First-principles data

orthorhombic SnCs2GeI4Br2 (Pmmm), m/n superlattice, m = 1, n = 1 | GGA-PBEsol | formation energy -1.10 eV/atom
rock-salt SrSe (Fm-3m) | GW (G0W0 from PBE) | calculated band gap 3.62 eV; vs lab value: band gap = 3.81 eV (NaCl type, single crystal, 2 K, indirect, X conduction band to Gamma valence band)
cubic Hf2SrBaO6 (Fm-3m) | r²SCAN | mean electron effective mass 0.48 m_e
MgZnHgTe3 (Imm2) | r²SCAN | formation energy -0.59 eV/atom